{"formula": "RuCuAl4", "sg": "I422", "case": "(100) surface, 8.9 Å film", "xc": "r2SCAN meta-GGA", "mean nearest-neighbour distance [Å]": 2.506, "slab thickness between the outermost nuclei [Å]": 7.235, "separation of the closest pair of atoms [Å]": 2.473}